Calculated properties

With r2SCAN meta-GGA, we obtain for Mo substituting for Al at the Σ5 (310)[001] symmetric tilt grain boundary in CsCl-type RuAl (substituting for Al 0.9 Å from the boundary plane, one solute atom per 0.84 nm²) (remark: not checked against measurements) a segregation energy from a substitutional site in bulk RuAl (negative if bound) of 0.81 eV.